r2SCAN+rVV10 predicts that YPuBr6 (space group C2, monoclinic) has an electron mass (along b) of 32 m_e.